DFT results

According to GW (G0W0 from PBE), BeTe (space group F-43m, No. 216) (biaxially strained by +1.5% in the (001) plane) has a calculated smallest direct gap of 4.520 eV. In the lab, unstrained BeTe (F-43m) shows a smallest direct gap of 4.1 eV (298 K).